First-principles data

When the (10-11) surface of Ba2N (R-3m) (16.8 Å film) is calculated with hybrid DFT (HSE06), the mean density of states in a window of roughly ±0.2 eV centred on E_F is 0.347 states/eV per atom.

We ran DFT (PBEsol) on LaIrGe(11-20) (P6_3/mmc) (d_slab = 6.4 Å) and found that its mean density of states in a window of roughly ±0.2 eV centred on E_F is 1.091 states/eV per atom.